First-principles data

FeZrBr6 (space group #12), Te_Br (site 2 of 2), 1 in 24 / r2SCAN+rVV10 (remark: doubtful: it includes the strain energy of another functional's geometry) / substitution energy E_sub 2.60 eV